* K4Cr2O7 (C2): r2SCAN+U opposite-spin valence band edge below the VBM 2.23 eV, energy separation between the spin-up and spin-down conduction band minima 0.81 eV
* Li2Pb2CuB4O10 (C2/c): r2SCAN+U opposite-spin valence band edge below the VBM 0.57 eV, energy separation between the spin-up and spin-down conduction band minima 0.94 eV
* Ca6Co5O15 (C2): r2SCAN+U opposite-spin valence band edge below the VBM 0.02 eV, energy separation between the spin-up and spin-down conduction band minima 0.24 eV
* Cs3YU2Te6 (C2/m): r2SCAN+rVV10 opposite-spin valence band edge below the VBM 1.43 eV, energy separation between the spin-up and spin-down conduction band minima 0.26 eV